crystal & case & method & remark & result \\
\hline
gas-phase dissociative electron attachment e⁻ + HfCp(OMe)3 → HfCp(OMe)2 + OCH3⁻ & - & B2GP-PLYP-D3(BJ)//ωB97X-D3(BJ) & not checked against measurements & thermochemical threshold energy at 0 K 3.44 eV \\
lone copper (Cu) atom on free-standing pristine monolayer 1H-WSe$_2$, lattice stretched 6% in both in-plane directions & at the relaxed adatom position & r²SCAN+rVV10 & - & Bader charge of Cu 0.44 e; shortest Cu-Se distance 2.35 Å; shortest Cu-W distance 2.63 Å \\
gas-phase PtO(OH)$_2$ fragmentation yielding PtO(OH) and OH & - & CCSD(T)//ωB97X-D3(BJ) & not checked against measurements; some of this molecule's thresholds have a large triples correction; spin-contaminated & bond dissociation energy at 0 K 2.27 eV \\
amorphous Si3N4 with 4.3 NH2 and 4.3 NH per nm², carrying the product of Mo(CO)6 → Mo(CO)5* + CO & H2 adsorbed, in-plane cell area 1.16 nm², pressure of the gas 10 Pa & transition-state theory on r²SCAN+rVV10 & not checked against measurements; one patch of a glass that a learned potential made; the slab has a lower form & log10 of the equilibrium fractional coverage by the intact molecule, ignoring reactions (250 °C) -7.6 \\